Formula; Symmetry; System; Functional; Remark; ¹¹⁵In isotropic hyperfine constant [MHz]; Axial component of the ¹¹⁵In hyperfine tensor, (A∥ − a_iso)/2 [MHz]
InGaZnO₄; P2/m; Ag replacing Ga, Ga and Zn ordered in rows, charge -1, spin 1/2, about Cs symmetry, nucleus: In with 6 O at 2.16 to 2.23 Å, 3.68 Å from the atom with the most spin; PBEsol on HSE06 geometries; the isotropic part lacks core polarization; -14.2; 0.94
bixbyite In₂O₃; Ia3̄; vacancy-Ga pair (V_In–Ga_In), charge 0, spin 1/2, on the In site with 6 O at a mean 2.19 Å and the In site with 6 O at a mean 2.19 Å, about C1 symmetry, nucleus: In with 6 O at 2.13 to 2.45 Å, 2.45 Å from the atom with the most spin; HSE06; the isotropic part lacks core polarization; -32.0; 0.60